PBE+D3 gives the C_N defect (site 2 of 4) in Si₂GeN₄ (P2₁/m) (sublattice concentration 1/16) (remark: doubtful: it includes the strain energy of another functional's geometry) an energy of substitution of 3.08 eV.
PBE+D3 gives the Hg_Al defect in In₂AlAs₃ (indium aluminum arsenide) (I-4m2) (sublattice concentration 1/5) (remark: doubtful: it includes the strain energy of another functional's geometry) an energy of substitution of 1.45 eV.
DFT (r2SCAN) predicts that the Sb_Se defect (site 2 of 2) in Cd₂Zn₂Se₃Te (Pmm2) (sublattice concentration 1/12) (remark: doubtful: it includes the strain energy of another functional's geometry) has an energy of substitution of 2.48 eV.
SevenNet-l3i5+D3(BJ) (machine-learned potential) predicts that Sn substituting for In (site 2 of 2) in In2ScGaO6 (R3) (1 in 8) has an energy of substitution of 0.52 eV.